Simulation summary

When Si-site Rh in TaSi₂ (space group P3₁12) (1 out of 18) is calculated with DFT-r2SCAN, the substitutional energy is 0.9 eV.

When a neutral Pt vacancy defect (site 2 of 5) in VCoPt₁₄ (space group P4/mmm) (32-atom supercell) is calculated with DFT-r2SCAN, the density of states within about 0.4 eV of the Fermi energy is 1.108 states/eV per atom, the spin polarisation near the Fermi level is 5.74 % and the highest spin magnetic moment among all atomic sites is 2.328 μB.

When a neutral I self-interstitial in AcHgO₆I (space group P312) (27-atom supercell) is calculated with sX-LDA (remark: doubtful), the calculated widest band gap in the vicinity of the Fermi level is 1.050 eV.

When Mg₂Y₃In (space group P4/mmm) is calculated with DFT-HSE06, the density of states within about 0.2 eV of the Fermi energy is 0.713 states/eV per atom.